DFT results

Task: estimate the r²SCAN result for VZrAgO5 (space group C2/c, monoclinic).
Answer: EFG Vzz (V) 0.56 ×10²¹ V/m², (Vxx − Vyy)/Vzz at the V site 0.18, magnitude of CQ(V) 0.707 MHz and V NQR frequency ν_NQR (highest line) 0.151 MHz

Q: What does r2SCAN+rVV10 give for C42H22N8O2 (space group C2)?
A: The EFG Vzz (O) is 14.8 ×10²¹ V/m², the (Vxx − Vyy)/Vzz at the O site is 0.65, the magnitude of CQ(O) is 9.16 MHz and the O NQR frequency ν_NQR (highest line) is 2.57 MHz.

Q: What does r²SCAN give for Pd2YO4 (space group I4_1/a, tetragonal)?
A: The EFG Vzz (Y) is 2.87 ×10²¹ V/m², the (Vxx − Vyy)/Vzz at the Y site is 0.00, the EFG Vzz (O) is -9.99 ×10²¹ V/m², the (Vxx − Vyy)/Vzz at the O site is 0.51, the magnitude of CQ(O) is 6.19 MHz and the O NQR frequency ν_NQR (highest line) is 1.77 MHz.

Q: What does r2SCAN+U give for Be2CoF6 (space group C2/c)?
A: The EFG Vzz (Be) is 0.20 ×10²¹ V/m², the (Vxx − Vyy)/Vzz at the Be site is 0.75, the magnitude of CQ(Be) is 0.262 MHz, the Be NQR frequency ν_NQR (highest line) is 0.143 MHz, the EFG Vzz (Co) is -8.71 ×10²¹ V/m² and the (Vxx − Vyy)/Vzz at the Co site is 0.59.

Q: What does r2SCAN+U give for Rh2O3(II)-type Fe2O3 (space group Pbcn, orthorhombic)?
A: The EFG Vzz (Fe) is 3.96 ×10²¹ V/m² and the (Vxx − Vyy)/Vzz at the Fe site is 0.63.

Q: What does r²SCAN give for RaHfSi3O9 (space group P-6c2)?
A: The EFG Vzz (Ra) is 33.7 ×10²¹ V/m², the (Vxx − Vyy)/Vzz at the Ra site is 0.00, the EFG Vzz (Hf) is -1.34 ×10²¹ V/m², the (Vxx − Vyy)/Vzz at the Hf site is 0.00, the magnitude of CQ(Hf) is 109 MHz and the Hf NQR frequency ν_NQR (highest line) is 23.3 MHz.

Task: estimate the r²SCAN result for SnTi4N2Se (space group P-6m2, hexagonal).
Answer: EFG Vzz (Se) 7.58 ×10²¹ V/m² and (Vxx − Vyy)/Vzz at the Se site 0.00

Q: What does r2SCAN+rVV10 give for CdKSeF (space group P6_3mc, hexagonal)?
A: The EFG Vzz (Se) is -13.4 ×10²¹ V/m², the (Vxx − Vyy)/Vzz at the Se site is 0.00, the EFG Vzz (F) is 5.48 ×10²¹ V/m² and the (Vxx − Vyy)/Vzz at the F site is 0.00.

Q: What does r²SCAN give for Ga3Na3GeO8 (space group R-3m, rhombohedral)?
A: The EFG Vzz (Na) is -1.38 ×10²¹ V/m², the (Vxx − Vyy)/Vzz at the Na site is 0.50, the magnitude of CQ(Na) is 3.46 MHz, the Na NQR frequency ν_NQR (highest line) is 1.80 MHz, the EFG Vzz (Ga) is 3.43 ×10²¹ V/m² and the (Vxx − Vyy)/Vzz at the Ga site is 0.22.

Task: estimate the r²SCAN result for Al2Zn4Ag3 (space group C2/m, monoclinic).
Answer: EFG Vzz (Al) -0.90 ×10²¹ V/m², (Vxx − Vyy)/Vzz at the Al site 0.96, magnitude of CQ(Al) 3.18 MHz and Al NQR frequency ν_NQR (highest line) 0.845 MHz

Task: estimate the r2SCAN+rVV10 result for RhNi2Te6 (space group P-31m, trigonal).
Answer: EFG Vzz (Te) 12.0 ×10²¹ V/m² and (Vxx − Vyy)/Vzz at the Te site 0.45

Q: What does r²SCAN give for Al2Zn5S8 (space group I-4m2, tetragonal)?
A: The EFG Vzz (Al) is -1.93 ×10²¹ V/m², the (Vxx − Vyy)/Vzz at the Al site is 0.76, the magnitude of CQ(Al) is 6.83 MHz and the Al NQR frequency ν_NQR (highest line) is 1.88 MHz.

Task: estimate the r²SCAN result for Al2CuMg3Gd3 (space group P-62m, hexagonal).
Answer: EFG Vzz (Al) -1.86 ×10²¹ V/m², (Vxx − Vyy)/Vzz at the Al site 0.12, magnitude of CQ(Al) 6.60 MHz and Al NQR frequency ν_NQR (highest line) 1.97 MHz

Q: What does r²SCAN give for Al3FeCa (space group Pm-3m, cubic)?
A: The EFG Vzz (Ca) is 0.00 ×10²¹ V/m², the EFG Vzz (Fe) is 0.00 ×10²¹ V/m², the EFG Vzz (Al) is -5.94 ×10²¹ V/m², the (Vxx − Vyy)/Vzz at the Al site is 0.00, the magnitude of CQ(Al) is 21.1 MHz and the Al NQR frequency ν_NQR (highest line) is 6.32 MHz.

Q: What does r²SCAN give for InMn8Zr3 (space group P3m1, trigonal)?
A: The EFG Vzz (In) is 4.10 ×10²¹ V/m², the (Vxx − Vyy)/Vzz at the In site is 0.97, the magnitude of CQ(In) is 76.6 MHz and the In NQR frequency ν_NQR (highest line) is 11.7 MHz.

Q: What does r2SCAN+U give for ReMoNa2O6 (space group P2_1/c, monoclinic)?
A: The EFG Vzz (Na) is -0.57 ×10²¹ V/m², the (Vxx − Vyy)/Vzz at the Na site is 0.87, the magnitude of CQ(Na) is 1.43 MHz, the Na NQR frequency ν_NQR (highest line) is 0.799 MHz, the EFG Vzz (Mo) is 0.59 ×10²¹ V/m² and the (Vxx − Vyy)/Vzz at the Mo site is 0.47.

Task: estimate the r2SCAN+U result for RhNiF4 (space group P-1, triclinic).
Answer: EFG Vzz (Ni) 1.62 ×10²¹ V/m², (Vxx − Vyy)/Vzz at the Ni site 0.17, magnitude of CQ(Ni) 6.35 MHz, Ni NQR frequency ν_NQR (highest line) 3.19 MHz, EFG Vzz (Rh) -13.5 ×10²¹ V/m² and (Vxx − Vyy)/Vzz at the Rh site 0.31

Task: estimate the r²SCAN result for FeLiNa3H6 (space group R-3m, rhombohedral).
Answer: EFG Vzz (Na) -3.28 ×10²¹ V/m², (Vxx − Vyy)/Vzz at the Na site 0.19, magnitude of CQ(Na) 8.24 MHz, Na NQR frequency ν_NQR (highest line) 4.14 MHz, EFG Vzz (Li) -0.34 ×10²¹ V/m² and (Vxx − Vyy)/Vzz at the Li site 0.00

Q: What does r²SCAN give for AlCuNi3Y (space group P2/m, monoclinic)?
A: The EFG Vzz (Y) is 9.05 ×10²¹ V/m², the (Vxx − Vyy)/Vzz at the Y site is 0.26, the EFG Vzz (Cu) is 4.76 ×10²¹ V/m², the (Vxx − Vyy)/Vzz at the Cu site is 0.32, the magnitude of CQ(Cu) is 25.3 MHz and the Cu NQR frequency ν_NQR (highest line) is 12.9 MHz.

Task: estimate the r²SCAN result for SnAuP2 (space group C2/m, monoclinic).
Answer: EFG Vzz (Sn) 10.6 ×10²¹ V/m², (Vxx − Vyy)/Vzz at the Sn site 0.51, EFG Vzz (P) -5.03 ×10²¹ V/m² and (Vxx − Vyy)/Vzz at the P site 0.87

Task: estimate the r²SCAN result for Sr6Ag2Au (space group P21/c).
Answer: EFG Vzz (Ag) -3.45 ×10²¹ V/m² and (Vxx − Vyy)/Vzz at the Ag site 0.97

Q: What does r²SCAN give for LiGe2O2(AsO4) (space group C2/c)?
A: The EFG Vzz (Li) is -0.069 ×10²¹ V/m², the (Vxx − Vyy)/Vzz at the Li site is 0.33, the magnitude of CQ(Li) is 0.066 MHz, the Li NQR frequency ν_NQR (highest line) is 0.034 MHz, the EFG Vzz (Ge) is -5.87 ×10²¹ V/m² and the (Vxx − Vyy)/Vzz at the Ge site is 0.49.

Q: What does r²SCAN give for LiAtO3 (space group P6_3, hexagonal)?
A: The EFG Vzz (Li) is 0.052 ×10²¹ V/m², the (Vxx − Vyy)/Vzz at the Li site is 0.00, the magnitude of CQ(Li) is 0.050 MHz, the Li NQR frequency ν_NQR (highest line) is 0.025 MHz, the EFG Vzz (At) is -66.7 ×10²¹ V/m² and the (Vxx − Vyy)/Vzz at the At site is 0.00.

Task: estimate the r²SCAN result for TiMo (space group Imma).
Answer: EFG Vzz (Ti) -1.41 ×10²¹ V/m², (Vxx − Vyy)/Vzz at the Ti site 0.13, magnitude of CQ(Ti) 8.44 MHz, Ti NQR frequency ν_NQR (highest line) 1.80 MHz, EFG Vzz (Mo) 3.28 ×10²¹ V/m² and (Vxx − Vyy)/Vzz at the Mo site 0.12

Task: estimate the r²SCAN result for Cu8SrAs4 (space group I4/m, tetragonal).
Answer: EFG Vzz (Sr) -0.03 ×10²¹ V/m², EFG Vzz (As) -4.05 ×10²¹ V/m², (Vxx − Vyy)/Vzz at the As site 0.23, magnitude of CQ(As) 30.5 MHz and As NQR frequency ν_NQR (highest line) 15.4 MHz

Q: What does r2SCAN+rVV10 give for Zn2KCs3Br8 (space group P-3m1, trigonal)?
A: The EFG Vzz (K) is -0.95 ×10²¹ V/m², the (Vxx − Vyy)/Vzz at the K site is 0.00, the magnitude of CQ(K) is 1.38 MHz, the K NQR frequency ν_NQR (highest line) is 0.690 MHz, the EFG Vzz (Zn) is -3.30 ×10²¹ V/m² and the (Vxx − Vyy)/Vzz at the Zn site is 0.00.

Task: estimate the r2SCAN+rVV10 result for Cs5Nb2S4Cl9 (space group Immm).
Answer: EFG Vzz (Nb) 10.1 ×10²¹ V/m², (Vxx − Vyy)/Vzz at the Nb site 0.27, magnitude of CQ(Nb) 78.2 MHz, Nb NQR frequency ν_NQR (highest line) 13.0 MHz, EFG Vzz (S) 18.9 ×10²¹ V/m² and (Vxx − Vyy)/Vzz at the S site 0.22

Task: estimate the r2SCAN+U result for Ni2P5O16 (space group P2/c, monoclinic).
Answer: EFG Vzz (Ni) 5.01 ×10²¹ V/m², (Vxx − Vyy)/Vzz at the Ni site 0.64, magnitude of CQ(Ni) 19.6 MHz and Ni NQR frequency ν_NQR (highest line) 10.5 MHz

Q: What does r²SCAN give for FeZr2Ge2 (space group P4/mbm, tetragonal)?
A: The EFG Vzz (Zr) is -2.22 ×10²¹ V/m², the (Vxx − Vyy)/Vzz at the Zr site is 0.76, the magnitude of CQ(Zr) is 9.43 MHz, the Zr NQR frequency ν_NQR (highest line) is 2.59 MHz, the EFG Vzz (Fe) is -3.08 ×10²¹ V/m² and the (Vxx − Vyy)/Vzz at the Fe site is 0.00.

Task: estimate the r²SCAN result for Mg3Zn4Ga2 (space group C2/m).
Answer: EFG Vzz (Ga) 6.50 ×10²¹ V/m², (Vxx − Vyy)/Vzz at the Ga site 0.11, magnitude of CQ(Ga) 26.9 MHz and Ga NQR frequency ν_NQR (highest line) 13.5 MHz

Q: What does r²SCAN give for YRhPO (space group P4/nmm)?
A: The EFG Vzz (Y) is 6.88 ×10²¹ V/m², the (Vxx − Vyy)/Vzz at the Y site is 0.00, the EFG Vzz (Rh) is 2.29 ×10²¹ V/m², the (Vxx − Vyy)/Vzz at the Rh site is 0.00, the EFG Vzz (P) is -2.89 ×10²¹ V/m² and the (Vxx − Vyy)/Vzz at the P site is 0.00.

Task: estimate the r²SCAN result for Mg2CoIr5B2 (space group P4/mbm).
Answer: EFG Vzz (Mg) -0.44 ×10²¹ V/m², (Vxx − Vyy)/Vzz at the Mg site 0.49, magnitude of CQ(Mg) 2.10 MHz, Mg NQR frequency ν_NQR (highest line) 0.604 MHz, EFG Vzz (Co) 1.28 ×10²¹ V/m² and (Vxx − Vyy)/Vzz at the Co site 0.00